formula & theory & remark & reaction energy (electronic) [eV] & Gibbs free energy of reaction at 200 °C and 1 bar partial pressure of each gas [eV] & Gibbs free energy of reaction at 300 °C and 1 bar partial pressure of each gas [eV] & Gibbs free energy of reaction at 400 °C and 1 bar partial pressure of each gas [eV] \\
\hline
reaction MoOCl4(g) + 5 BH3(g) → Mo(s) + 4 BH2Cl(g) + BH2OH(g) + 2 H2(g) & RPBE//rev-vdW-DF2 & this method missed its lab check, putting depositions too far uphill & -4.15 & -4.77 & -4.90 & -5.04 \\